First-principles data

r2SCAN+D3(BJ)-ATM gives MoWS2Se2 (No. 187) (ε_[1-100] = +0.75%, uniaxial) a directional harmonic mean hole mass ⟨1/mh*⟩⁻¹ of 0.768 mₑ, a strain energy of 0.681 meV/atom and a uniaxial normal stress (compression negative) of 1.496 GPa.
PBE predicts that ZnAgLuP2 (No. 156) has a directional harmonic mean hole mass ⟨1/mh*⟩⁻¹ of 0.167 mₑ.
PBEsol predicts that alpha-PbO2-type MgH2 has a directional harmonic mean hole mass ⟨1/mh*⟩⁻¹ of 1.088 mₑ.
PBEsol predicts that wurtzite GaN (P63mc) (+3% biaxial strain in the (0001) plane, other dimensions held) has a directional harmonic mean hole mass ⟨1/mh*⟩⁻¹ of 0.333 mₑ, a strain energy of 27.69 meV/atom and a mean in-plane stress σ∥ (positive = tensile) of 12.33 GPa. When unstrained GaN (P63mc) is measured, the hole mass is 0.6 m_e (density-of-states).
r2SCAN+rVV10 predicts that Ga3AlP4 (R3m) has a directional harmonic mean hole mass ⟨1/mh*⟩⁻¹ of 0.277 mₑ.
PBE+D3(BJ) predicts that Li2GeTeO6 (No. 146) (under biaxial strain of -0.5% in the (11-20) plane) (remark: doubtful) has a directional harmonic mean hole mass ⟨1/mh*⟩⁻¹ of 2.022 mₑ.
PBEsol gives AlGa4P5 (No. 160) (strained +2.25% in shear between [11-20] and [1-100]) a directional harmonic mean hole mass ⟨1/mh*⟩⁻¹ of 0.240 mₑ, a strain energy of 1.787 meV/atom and a shear stress of 1.262 GPa.
PBE gives delafossite AgLuO2 (remark: doubtful) a directional harmonic mean hole mass ⟨1/mh*⟩⁻¹ of 0.739 mₑ.
PBEsol gives SnCSi2O8 (No. 44) (remark: doubtful) a directional harmonic mean hole mass ⟨1/mh*⟩⁻¹ of 1.680 mₑ.
PBE predicts that Lu2YLaO6 (No. 155) (under 8 GPa pressure) has a directional harmonic mean hole mass ⟨1/mh*⟩⁻¹ of 0.921 mₑ.
r²SCAN gives Zn5Se4Te (No. 119) (strained +3% in shear between [110] and [001]) a directional harmonic mean hole mass ⟨1/mh*⟩⁻¹ of 0.325 mₑ, a strain energy of 2.579 meV/atom and a shear stress of 1.180 GPa.
PBEsol predicts that ZnSiO3 (No. 44) (under biaxial strain of +1% in the (010) plane) has a directional harmonic mean hole mass ⟨1/mh*⟩⁻¹ of 0.958 mₑ, a strain energy of 2.627 meV/atom and a mean in-plane stress σ∥ (positive = tensile) of 5.095 GPa.
RPBE gives ZnS (P3m1) (-3.6% uniaxial strain along [0001], other dimensions held) a directional harmonic mean hole mass ⟨1/mh*⟩⁻¹ of 0.423 mₑ. In experiments on unstrained ZnS (phase not stated), the hole mass is 0.58 m_e.
PBEsol gives willemite-II Si3N4 (under biaxial strain of -1.2% in the (111) plane) (remark: doubtful) a directional harmonic mean hole mass ⟨1/mh*⟩⁻¹ of 1.287 mₑ.
PBEsol gives Ge5Si3 (No. 160) (under uniaxial strain of +2.25% in the [0001] direction, other dimensions fixed) a directional harmonic mean hole mass ⟨1/mh*⟩⁻¹ of 0.098 mₑ.
GLLB-SC gives wurtzite SnC (under biaxial strain of +1.5% in the (0001) plane, other dimensions fixed) a directional harmonic mean hole mass ⟨1/mh*⟩⁻¹ of 0.168 mₑ.